{"formula": "cubic AlGePt", "sg": "F-43m, cubic", "xc": "r2SCAN+SOC", "remark": "doubtful", "DOS near EF (about ±0.4 eV) [states/eV per atom]": 0.379}
{"formula": "tetragonal Ba5SrZn2", "sg": "I4/mmm, tetragonal", "xc": "r2SCAN+SOC", "DOS near EF (about ±0.4 eV) [states/eV per atom]": 1.114, "alloy formation enthalpy from the P4/mmm parent compounds Sr3Zn and Ba3Zn [meV per atom]": -6.265}